Calculated properties

Formula & Space group & System & Functional & Lattice constant a [Å] & Lattice constant c [Å] & Mean distance from the doped site to its 12 nearest neighbours [Å] & Change in volume per atom [%] \\
\hline
TaNbAl10 & P312 & Sn substituting for Al (site 4 of 5), 10% Sn & PBE & 5.094 & 9.123 & 2.939 & 4.638 \\